Computed values

the reaction Mo(CH3C(CH2)(CH3)N)((CH3)3CN)(N(CH3)2)2* → Mo((CH3)3CN)(N(CH3)2)2* + CH3C(CH2)(CH3)N* on Si-terminated Mo3Si(110) / harmonic transition-state theory on rev-vdW-DF2 (remark: this method missed its lab check on barriers) / decadic logarithm of the forward rate coefficient in s⁻¹ at 200 °C: -0.4 / decadic logarithm of the forward rate coefficient in s⁻¹ at 300 °C: 2.0 / decadic logarithm of the forward rate coefficient in s⁻¹ at 400 °C: 3.7 / log10 of the reverse reaction rate per site in s⁻¹ at unit coverages and 300 °C: -2.4
the gas-phase reaction AlH2(N(CH3)2) → AlH3 + CH3NCH2 / transition-state theory on CCSD(T)//PBE0-D3(BJ) with Lindemann falloff (remark: the same calculation in ωB97M-V missed its lab check on main-group rates; the saddle lies below the separated products) / log10 of the rate coefficient in s⁻¹ at 300 °C with N2 as bath gas at 100 Pa: -1.6
hydroxylated β-Ga2O3(010), with 5.8 terminal OH and 5.8 bridging OH per nm², reaction O-H* + Si2Cl6 → O-Si(SiCl3)Cl2* + HCl (first ligand exchange; SiCl3 = trichlorosilyl), 1.37 nm² cell / r²SCAN+rVV10 (remark: not checked against measurements) / E_ads of the unreacted molecule (negative = bound): -0.88 eV / energy of the separated products relative to the separated reactants: -0.85 eV / E_rxn with the gaseous product still adsorbed, relative to the separated reactants: -1.19 eV / desorption energy of the volatile product: 0.34 eV
gas-phase dissociative electron attachment e⁻ + SiMe2(OEt) → SiMe(OEt)⁻ + CH3 / PBE0-D3(BJ)//ωB97X-D3(BJ) (remark: not checked against measurements) / reaction threshold energy from thermochemistry at 0 K: 2.11 eV
hydroxylated ZrO2(-111) in the monoclinic phase, with 4.5 bridging OH/nm², reaction O-H* + Ru(tmm)(CO)3 → O-Ru(CO)3(tmm·H)* (Ru(tmm)(CO)3 = tricarbonyl(trimethylenemethane)ruthenium), 1.33 nm² cell, gas at 10 Pa / transition-state theory on HSE06-D3(BJ)//r²SCAN+rVV10 (remark: r2SCAN+rVV10 missed its lab check on sticking probabilities; a lower path may exist; the product can fall back, so it assumes a further step that takes 1 s; with estimated vibrations) / log10 of the site-normalised net rate (s⁻¹) at 150 °C, parallel reactions not considered: -6.5 / log10 of the site-normalised net rate (s⁻¹) at 250 °C, parallel reactions not considered: -7.9 / log10 of the site-normalised net rate (s⁻¹) at 350 °C, parallel reactions not considered: -8.7 / log10 of the site-normalised net rate (s⁻¹) at 450 °C, parallel reactions not considered: -9.4
glassy InGaZnO4, Ga atom (bonded to 5 O; 3.52 Å from the defect) at an O vacancy holding one H (charge +1; as H on metal; the missing O was bonded to 3 In and 1 Ga; nearest metals In at 2.2 Å, Ga at 2.3 Å, In at 2.3 Å, In at 2.7 Å and Ga at 3.6 Å) / LAK on r²SCAN geometries (remark: such values missed their lab check; a learned potential made the glass) / ⁷¹Ga NMR quadrupolar coupling parameter C_Q: -15.7 MHz
NH3 on the bare ruthenium (0001) surface, coverage 0.99 per nm², intact / vdW-DF2 (remark: the same calculation in r2SCAN+rVV10 missed its lab check) / adsorption energy, defined as E(adsorbate/surface) − E(surface) − E(free adsorbate): -0.90 eV
α-Al2O3(0001) surface without adsorbates, band of the Hf-Cl stretch of Cl bonded to Hf (one mode per cell) at the reacting site after the step HfCl4 → HfCl3* + Cl*, 1.4 nm² cell / DFT (PBEsol) (remark: not checked against measurements; the product may have lower forms; less sure, as it couples to atoms that were held) / absolute IR intensity A per cell (E-field perpendicular to the surface): 14 km/mol
gas-phase reaction Ir(C5Me5)(CO)2 → Ir(C5Me5)(CO) + CO / a collision-limit estimate on CCSD(T)//PBE0-D3(BJ) (remark: not checked against measurements; a ground state's spin is unsure) / log10(k∞,max/s⁻¹) at 200 °C: -11.2 / log10(k∞,max/s⁻¹) at 300 °C: -5.9 / log10(k∞,max/s⁻¹) at 400 °C: -2.2
gas-phase reaction SiH3(OPh) → SiH2 + phenol / transition-state theory on ωB97M(2)//PBE0-D3(BJ) (remark: not checked against measurements) / log10 of the HPL rate constant k∞ in s⁻¹ at 200 °C: -22.9 / log10 of the HPL rate constant k∞ in s⁻¹ at 300 °C: -16.5 / log10 of the HPL rate constant k∞ in s⁻¹ at 400 °C: -11.9
HfZrO4 [No. 7], magnesium–hydrogen defect pair (Mg_Hf–H_i), polar orthorhombic phase, Hf and Zr in alternate (001) planes, charge -1, C1 symmetry, local vibrational mode: the highest of 2, mainly a stretch of O-H / RPBE at r²SCAN's lattice / ω_harm: 3560 cm^-1
Cu2O(100) model of the Cu native oxide, with 5.6 bridging OH sites per nm², reaction O-H* + Hf(NMe2)4 → O-Hf(NMe2)3* + HNMe2 (Hf(NMe2)4 = tetrakis(dimethylamido)hafnium) at a full inhibitor layer of ethanol (bound by EtOH + OH* → C2H5O* + H2O; 5.6 per nm²), less one molecule per cell,, 1.43 nm² cell / optB88-vdW//r²SCAN+rVV10 (remark: not checked against measurements) / apparent barrier (transition state vs. separated reactants): 0.26 eV / E_a from the adsorbed state: 1.12 eV / reaction energy from the separated reactants to the adsorbed products: -0.18 eV / reaction energy between isolated reactants and isolated products: -0.30 eV
cleavage of the Ge–Ge bond in the Ge cluster model GeF3-GeH3 by aqueous HF2⁻, 3 further explicit waters, etchant at 1 mol/L, associative path / PBE0-D3(BJ)/SMD//B3LYP-D4 (remark: this method missed its lab check; the change with temperature is unreliable; B3LYP-D4 and ωB97M-V disagree, so the saddle may be misplaced; ωB97M-V's barriers for Ge and SiGe are far above those from measured etch rates) / lg(k/s⁻¹) per bond from Eyring theory at 80 °C and c(etchant) = 1 mol/L: -8.6
the gas-phase reaction N2O → N2 + O / a collision-limit estimate on PBE0-D3(BJ) with Lindemann falloff (remark: not checked against measurements; the products need a change of spin) / common logarithm of an upper bound to k in s⁻¹ at 300 °C, N2 bath gas at 100 Pa: -8.5
free pair of neutral tellurium and rhenium atoms, lowest electronic state found, head-on collision, by centre-of-mass energy / scalar-relativistic PBE0 (remark: not checked against measurements; lacks spin-orbit coupling, which matters here) / minimum approach distance at an energy of 1 eV: 1.995 Å / minimum approach distance at an energy of 3 eV: 1.917 Å / minimum approach distance at an energy of 10 eV: 1.755 Å / minimum approach distance at an energy of 30 eV: 1.542 Å / minimum approach distance at an energy of 100 eV: 1.263 Å / minimum approach distance at an energy of 300 eV: 1.005 Å
loss of Cl⁻ from LaCl2I on gas-phase electron attachment to leave neutral LaClI / PBE0-D3(BJ)//ωB97X-D3(BJ) (remark: not checked against measurements) / reaction threshold energy from thermochemistry at 0 K: 1.70 eV